{"formula": "PdZn3", "sg": "C2/m", "case": "neutral vacant zinc site (Va_Zn) (site 3 of 3), 32-atom simulation cell", "xc": "GAM", "density of states within about 0.4 eV of the Fermi level [states/eV per atom]": 0.306}
{"formula": "cubic Laves phase CaPd2", "xc": "r2SCAN meta-GGA", "density of states within about 0.4 eV of the Fermi level [states/eV per atom]": 0.454}
{"formula": "MgNi2Sb", "sg": "Fm-3m", "case": "manganese substituting for nickel (Mn_Ni), substituted fraction x = 1/16", "xc": "HSE06 hybrid DFT", "density of states within about 0.4 eV of the Fermi level [states/eV per atom]": 0.289, "spin polarisation near the Fermi level [%]": 1.30, "net spin moment of the cell [μB]": 4.538, "largest spin moment on one atom [μB]": 4.143}
{"formula": "Ta2RhAl3", "sg": "P63/mmc", "xc": "r2SCAN-L", "density of states within about 0.4 eV of the Fermi level [states/eV per atom]": 0.600}